First-principles data

With DFT (r2SCAN), we obtain for tin replacing tantalum in monoclinic lanthanum tantalate (1 in 4) a total magnetic moment per cell of 1 Bohr magnetons and a maximum local spin moment of 0.189 Bohr magnetons.
With DFT (r2SCAN), we obtain for Ba2Sb2O7 (space group #63) a formation enthalpy of -2.2 eV atom⁻¹.
Calculations on the neutral scandium self-interstitial in RuScBa2O6 (space group #225) (30-atom cell, from the pure elements) with DFT-PBEsol (remark: not the ground state; doubtful: the cell isn't fully relaxed) yield a formation energy E_f of -1.4 eV.
With DFT-PBEsol, we obtain for the (010) surface of GaAlBAs3 (space group Cm) (3.8 Å film) a calculated band gap of 1.6 eV.
With DFT (r2SCAN), we obtain for CuMn2As2O8 (space group #2) a calculated largest gap near EF of 1.063 eV and a calculated energy of the lowest unoccupied state relative to the highest occupied state of 0.032 eV.
With r2SCAN+D3(BJ), we obtain for Ga3AlTe2SSe (space group #8) (remark: doubtful: it includes the strain energy of another functional's geometry) an E_mix (ref. AlGa3Te3Se and AlGa3S3Se, both P3m1) of 22.27 meV atom⁻¹.
With hybrid DFT (HSE06), we obtain for aluminum replacing boron (site 1 of 2) in Ga3B4P7 (space group #119) (25% Al) a unit-cell parameter a of 3.535 Å, a c-axis lattice parameter of 36.50 Å, a mean distance between the dopant and its 4 nearest neighbours of 2.302 Å and a volume change per atom of 8.618 %.
Calculations on tin replacing bismuth (site 2 of 2) in BiSrO3 (space group #15) (1 in 8) with DFT (r2SCAN) yield a unit-cell parameter a of 10.44 Å, a b-axis lattice constant of 6.016 Å, a c-axis lattice parameter of 10.32 Å, a mean distance between the dopant and its 6 nearest neighbours of 2.099 Å and a volume change per atom of -1.782 %.
Calculations on ScNbPd6 (space group P4/mmm) with DFT (r2SCAN) yield a V/N of 15 Å³ per atom.
With SevenNet-0 (machine-learned potential), we obtain for a neutral tin vacancy in Sn2Ca6O (space group #225) (36-atom cell, from the pure elements) a formation energy E_f of 2.5 eV.
Calculations on the neutral germanium self-interstitial in Ge3Si4 (space group #166) (42-atom cell) with GFN1-xTB (tight binding) yield a calculated energy of the lowest unoccupied state relative to the highest occupied state of 0.000 eV.
With hybrid DFT (HSE06), we obtain for a neutral yttrium-on-cobalt antisite in Ni8Co4Y (space group #12) (26-atom cell) a DOS near EF (about ±0.4 eV) of 0.257 states/eV per atom, a spin polarisation of the electronic states near the Fermi level of -8.50 %, a total magnetic moment per cell of 24.03 Bohr magnetons and a maximum local spin moment of 2.154 Bohr magnetons.
With DFT (r2SCAN), we obtain for an ultrathin sheet of Sn3TaS8 (space group #12) (1 layer) a work function φ of 5.6 eV.
With hybrid DFT (HSE06), we obtain for CdMg5Se6 (space group #12) a V/N of 21 Å³ per atom.
With hybrid DFT (HSE06), we obtain for Li substituting for Ge in D019 Fe3Ge (space group P63/mmc) (1 in 6) a DOS near EF (about ±0.4 eV) of 0.328 states/eV per atom, a spin polarisation of the electronic states near the Fermi level of -40.29 %, a total magnetic moment per cell of 53.16 Bohr magnetons and a maximum local spin moment of 3.115 Bohr magnetons.
Calculations on the (110) surface plane of CaLi2Br4 (space group #12) (8.1 Å film) with HISS yield an ionization energy of 8.3 eV.